Computed values

Formula  Space group  Functional  Result
Ba3BiN  P63/mmc  r2SCAN's bands fitted to HSE06's (with spin-orbit coupling)  band gap of the bands used, in HSE06 with spin-orbit coupling 1.02 eV
ScZrOs2  Fm-3m  DFT (PBEsol)  phonon-limited resistivity at 300 K along the best direction 5.18 μΩ cm; ratio of the highest to the lowest resistivity by direction 1.00; phonon-limited resistivity at 77 K by Ziman's formula 0.77 μΩ cm; rise of the phonon-limited resistivity with temperature at 300 K 0.366 % per K; Drude lifetime of the electrons at 300 K 24.5 fs; plasma energy in PBEsol 6.21 eV